Simulation summary

We ran PET-OMAD-S (machine-learned potential) on WMo3 in P4/mmm and found that its volume per atom is 15.4 Å³ per atom.

When tetragonal Ag₂IBr in P4/mmm, No. 123 is calculated with DFT-r2SCAN, the volume per atom is 26.5 Å³ per atom.

We ran MACE-MPA-0 (machine-learned potential) on tetragonal Cs₂BrI in P4/mmm, No. 123 and found that its volume per atom is 46.4 Å³ per atom.

We ran PET-OMat-S (machine-learned potential) on ζ-Fe2N-type W₂C and found that its volume per atom is 12.7 Å³ per atom.

When tetragonal Ba₂TeS in P4/mmm, No. 123 is calculated with DFT-PBEsol, the volume per atom is 37.2 Å³ per atom.

When 1T-HfSe₂ is calculated with r2SCAN+rVV10, the volume per atom is 25.2 Å³ per atom.

We ran DFT-PBEsol on monoclinic AuMgPt₄ in Pm, No. 6 and found that its volume per atom is 15.4 Å³ per atom.

We ran MACE-MPA-0 (machine-learned potential) on Pb3CdSeTe3 in Pmmm and found that its volume per atom is 32.4 Å³ per atom.